Simulation summary

* HCHO adsorbed on amorphous SiO2 with 4.1 OH per nm², coverage 0.69 per nm², intact: r2SCAN+rVV10 (remark: this method missed its lab check; one small patch, and a learned potential made the glass; the surface is metastable, as it has a lower form; at best metastable, as a reacted form is lower in r2SCAN+rVV10) adsorbate binding energy E$_{b}$ (more negative = stronger binding) -0.72 eV